Computed values

r²SCAN gives an O atom (bonded to 1 In, 1 Ga and 2 Zn; 3.44 Å from the defect) at an O vacancy (charge 0; the missing O was bonded to 2 In and 2 Zn; nearest metals In at 1.6 Å, Zn at 1.8 Å, Zn at 2.1 Å, In at 2.3 Å and Ga at 3.7 Å) in non-crystalline In–Ga–Zn oxide with [In]:[Ga]:[Zn] = 5:1:6 (remark: not checked against measurements; a learned potential made the glass; with the core hole its sign may differ) an initial-state O 1s binding-energy shift (relative to its element's mean in the defect-free film) of 0.68 eV and an initial-state O 1s binding-energy shift (relative to the same atom without the defect) of 0.14 eV. rev-vdW-DF2 gives the band of the Si-O stretch of O bonded to Mo and Si (one mode per cell) at the reacting site after the step O-H* + Mo(NtBu)2(NMe2)2 → O-Mo(NtBu)2(NMe2)* + HNMe2 on α-cristobalite SiO₂(101) slab bearing 4.9 single silanols (≡Si-OH) per square nanometer of surface (1.6 nm² cell) (remark: the product may have lower forms) a mean length of the stretching bonds of 1.609 Å. HSE06 gives Ca₂GePt₂ in No. 15 (r2SCAN structure, axes b < c < a) a mean Fermi velocity of 6.17 ×10⁵ m/s. r2SCAN on r2SCAN+rVV10 geometries gives a surface Ti atom (bonded to 5 N, and to 2 N of the adsorbate; 0.2 Å above the adsorbate-free surface's top heavy atom) beside intact adsorbed N2O on TiN(100) (clean surface) (coverage 0.86 per nm²) (remark: at best metastable, as a reacted form is lower) a Bader charge of Ti (ground state) of 1.90 e and a Bader charge of Ti (with the core hole, counting its charge) of 1.54 e. ωB97M-V//ωB97X-D3(BJ) gives the gas-phase DI process e⁻ + SiF₃(O₂CH) → 2e⁻ + SiF₃⁺ + O₂CH (remark: not checked against measurements) a thermochemical threshold energy at 0 K of 14.51 eV. DLPNO-CCSD(T)/CBS//B3LYP-D4 plus ωB97M-V/SMD solvation predicts that Si–O bond cleavage in Si(OH)₃-OSiH₃ (a cluster model of SiO₂) by OH⁻ in aqueous solution (1 further explicit water, etchant at 1 mol/L, associative path) (remark: this method missed its lab check; the change with temperature is unreliable; with so few waters the separated reactants lie too high, so the etchant seems too reactive) has a log10 of the Eyring rate per bond in s⁻¹ (80 °C, 1 mol/L of etchant) of 5.0. PBE0-D3(BJ) on r2SCAN+rVV10 geometries gives the reaction Si-N + NH3 → Si-NH2 + H-N of one molecule with one Si-N bond in hydrogenated amorphous silicon carbon nitride (SiCN:H) with 39 at.% H (model composition Si₃₆N₂₂C₂₈H₅₄) (at one 1.72 Å bond picked as typical, with the attacked Si bonded to 2 N and 2 C, and the leaving N to 3 Si at angles of 113° and 121° to the bond) (remark: the glass is a bond-switching model; the attacked bond doesn't fully break; a higher saddle may lie on the way) a theoretical gap of the cell at Γ (at the transition state) of 5.38 eV. r2SCAN+rVV10 gives a Cl atom (in Cl3MoO; bonded to Mo, and to 2 Co of the surface) of the adsorbed product of the step MoOCl4 → MoOCl3* + Cl* on bare Co(0001) (coverage 1.19 per nm²) (remark: the product may have lower forms) a bond length Cl-Mo of 2.59 Å, a bond length Cl-Co (to the surface) of 2.43 Å and a height above the adsorbate-free surface's top heavy atom of 2.2 Å. r2SCAN with HSE06 band edges + a polaron self-interaction correction predicts that Be incorporated on the Mg sublattice (Be_Mg) in MgO in No. 225 (in the growth that favours it most, with chemical potentials relative to the elements of -0.01 eV for Be and 0 eV for Mg) (remark: not checked against measurements) has a formation energy with Fermi level at valence band top (charge +1) of 0.78 eV. PBEsol on rescaled r2SCAN geometries gives a free-standing 1.72 nm thick (111) film of ZrN in Fm-3m (13 atomic layers, both faces Zr-terminated) (remark: functionals differ widely on its moments; another spin state competes) a density of states at the Fermi level of 0.566 states/(eV atom). r2SCAN with HSE06 band edges + a polaron self-interaction correction gives Sn incorporated on the Nb sublattice (Sn_Nb) in B-Nb₂O₅ in No. 15 (remark: a charge may not be stable; such peaks were too low in GaN; this method missed its lab check on levels) an emission peak if radiative (electron capture at charge 0) of 1.77 eV. B3LYP-D4/C-PCM gives the second intermediate in the aqueous cleavage of the Sb-O bond of Sb(OH)2-OSb(OH)2 (a cluster model of the native oxide of a III-V compound of Sb) by F⁻ (3 further explicit waters, etchant at 1 mol/L, associative path; at this point: adduct) a Sb-O distance (bond to the leaving group) of 2.416 Å, a Sb-F distance (new bond) of 2.066 Å and an angle between the new bond and the bond to the leaving group of 166 degrees. optB88-vdW//rev-vdW-DF2 gives the surface reaction CHNH* → HCN* + H* on the Si-terminated PtSi(011) surface (axes b < a < c) (remark: not checked against measurements) a reaction energy (each species adsorbed separately) of -0.11 eV. ωB97M-V//ωB97X-D3(BJ) predicts that the gas-phase dissociative ionization e⁻ + Al(tBu)3 → Al(tBu)2 + tBu⁺ + 2 e⁻ (remark: not checked against measurements) has a thermochemical threshold energy at 0 K of 9.53 eV. optB88-vdW//rev-vdW-DF2 predicts that the reaction Rh(C2H4)(acac)* → Rh(acac)* + C2H4* on Rh(211) (acac: acetylacetonate) (remark: this method puts whole depositions too far uphill) has a reaction energy (each species adsorbed separately) of -0.36 eV. RPBE-D3//r2SCAN+rVV10 predicts that C2F4 adsorbed on hydroxylated α-Al2O3(0001), with 15.3 bridging OH per nm² (coverage 0.73 per nm², intact) (remark: not checked against measurements) has an adsorption energy (negative if bound) of -0.35 eV. HSE06 ΔSCF on r2SCAN+rVV10 geometries gives a Ga atom (bonded to 3 C, and to N of the surface) of intact adsorbed GaMe3 on non-crystalline Si₃N₄ functionalized with NH₂ at 4.3 groups/nm² and NH at 4.3 groups/nm² (coverage 0.86 per nm²) (remark: not checked against measurements; one small patch, and a learned potential made the glass; the surface is metastable, as it has a lower form) a core-level Ga 2p3/2 binding-energy shift (relative to Ga bonded to 3 C in gaseous GaMe3) of -2.93 eV. DD-PBE0 predicts that the nitrogen-on-oxygen substitutional defect in amorphous indium-gallium-zinc oxide (In:Ga:Zn molar ratio of 1:1:2) (at an O site originally bonded to Ga at 1.92 Å, Zn at 1.94 Å, Zn at 2.03 Å, In at 2.20 Å) (remark: a learned potential made the glass; not checked against measurements, and a related check on crystals missed; one site in one model) has a transition level below conduction band (+1/-1) of 1.44 eV and a transition level above valence band (+1/-1) of 2.01 eV. DD-PBE0 on r2SCAN geometries predicts that Li_i in amorphous Al₃O₃N (charge +1, Fermi level at mid-gap, mean over cells' lowest sites) (remark: not checked against measurements; a learned potential made the glass) has a solution energy (against a free Li atom) of -3.55 eV. r2SCAN+rVV10 predicts that single Bi atom on suspended 1H-MoS₂ monolayer with three S-column vacancies surrounding a single ring (where it lands) (remark: this method missed its lab check) has a distance from the sheet's mid-plane of 2.24 Å. B2GP-PLYP-D3(BJ)//ωB97X-D3(BJ) gives gaseous RuF(CO)⁺ (triplet, cation of: carbonylfluororuthenium) (remark: the singlet is spin-contaminated, so the true gap is probably about twice this; a ground state's spin is unsure) an electronic energy of the singlet relative to the triplet of 0.40 eV. r²SCAN predicts that the (213̄4) twin boundary in TaN of WC structure type (remark: not checked against measurements; a lower structure may exist) has a grain boundary energy of 3.209 J/m² and an excess volume per area of 0.61 Å. r²SCAN gives an O atom (of a hydroxyl; neighbours In at 2.14 Å (which has 4 O), In at 2.25 Å (6 O), In at 2.40 Å (6 O); H at 0.990 Å; 0.99 Å from the defect) at interstitial H (charge +1; as a hydroxyl; nearest metals In at 2.6 Å, In at 2.7 Å, In at 2.8 Å, Ga at 2.8 Å and In at 3.0 Å) in amorphous In-Ga-Zn oxide (In:Ga:Zn = 3:1:1) (remark: such values missed their lab check; a learned potential made the glass) a quadrupole coupling C_Q of ¹⁷O of -4.67 MHz and a field-gradient asymmetry η of 0.35. transition-state theory with Eckart tunneling on r2SCAN-D4//ωB97X-D3(BJ) gives Zn(CH₃)₂ + CH₃ → Zn(CH₂)(CH₃) + CH₄ (abstraction, gas phase) a log10 of the rate constant in cm³ molecule⁻¹ s⁻¹ (100 °C, high-pressure limit) of -16.7, a log10 of the rate constant in cm³ molecule⁻¹ s⁻¹ (200 °C, high-pressure limit) of -15.9, a log10 of the rate constant in cm³ molecule⁻¹ s⁻¹ (300 °C, high-pressure limit) of -15.3 and a log10 of the rate constant in cm³ molecule⁻¹ s⁻¹ (400 °C, high-pressure limit) of -14.8. PBEsol on rescaled r2SCAN geometries gives brittle cleavage along a (111) sheet of W solutes occupying Cu lattice sites in Cu in No. 225 (4.52 W per nm² or 1 per 4 primitive cells of the plane, neutral cell, cut between atomic planes 2.06 Å apart) (remark: not checked against measurements; may be of another magnetic state) a relaxed work of separation (both faces together) of 3.59 J/m². LDA gives lanthanum-doped Hf₀.₅Zr₀.₅O₂ in the polar Pca2_1 phase, La on 6.25% of cation sites with compensating V_O on 1.56% of O sites ((001) film at +2% biaxial strain, one quasi-random Hf15Zr15La2O63 cell, single domain, axis 1 the long one and 3 along the polarization as counted from fluorite) (remark: not checked against measurements) an elastic constant C44 of 82 GPa, an elastic constant C55 of 71 GPa and an elastic constant C66 of 99 GPa. B3LYP-D4/C-PCM predicts that the second transition state in the aqueous cleavage of the Ti-O bond of Ti(OH)3-OTi(OH)3 (a cluster model of TiO2) by HF2⁻ with NH4⁺ (3 further explicit waters, etchant at 1 mol/L, its parts already together, a path on which the metal first binds the new group; at this point: Ti-F forms) has a Ti-O distance (bond to the leaving group) of 1.831 Å, a magnitude of the imaginary frequency of 80 cm-1, a Ti-F distance (forming bond) of 2.891 Å and an angle between the forming bond and the bond to the leaving group of 80 degrees. rev-vdW-DF2//r2SCAN+rVV10 gives the etch step (*Si)2(*SiF)SiF + HF(g) → (*Si)2SiF2 + *SiHF (HF breaking the Si-Si dimer bond; doped with P; P in place of a subsurface Si, two bonds from the site) on dimerized Si(100)-(2×1) with one terminal Si-F bond per dimer atom (1.18 nm² cell) (remark: not checked against measurements; a state is metallic, and so sensitive to the k-mesh; for very heavy doping, and the dopant's effect is uncertain by about 0.1 eV) a reaction energy (from the separated reactants to the product) of -1.34 eV. PBEsol on HSE06 geometries gives Sn incorporated on the Ga sublattice paired with N incorporated on the O sublattice (Sn_Ga–N_O) in GaInO₄Zn in No. 10 (Ga and Zn ordered in rows, charge +1, spin 1/2, on the O site with 2 Ga and 2 Zn at a mean 2.03 Å, about C1 symmetry, nucleus: Zn with 4 O at 1.93 to 2.04 Å, 2.52 Å from the atom with the most spin) a net spin on the atom (in its Voronoi cell) of 0.030 electrons. ωB97M-V/C-PCM//B3LYP-D4 predicts that Ge-O bond breaking by HF(aq) plus H₃O⁺(aq) in GeO₂ modeled as a GeCl(OH)₂-OGeH₃ cluster (3 further explicit waters, etchant at 1 mol/L, its parts already together, associative path) (remark: this method missed its lab check; the change with temperature is unreliable) has a log10 of the Eyring rate per bond in s⁻¹ (80 °C, 1 mol/L of preassociated etchant) of 3.8. ωB97M-V/SMD//B3LYP-D4 with no outer waters predicts that [Zr(NH₃)(OH)₄(H₂O)] in water (distorted octahedral, singlet) has a Wiberg bond order from Zr to ammonia of 0.30, a lowest Wiberg bond order from Zr to hydroxide of 0.78, a highest Wiberg bond order from Zr to hydroxide of 0.81 and a Wiberg bond order from Zr to water of 0.26. ωB97M-V/SMD//B3LYP-D4 gives the Si(CH₃)₃(OSiH₃) + NH₃ reaction yielding Si(CH₃)₃(NH₂) + SiH₃(OH) in water (undissociated molecules at 1 mol/L in pure water, no explicit solvent) (remark: checked against only a few measurements) a Gibbs energy of reaction at 25 °C of 59.7 kJ/mol and an electronic energy of reaction of 64.4 kJ/mol.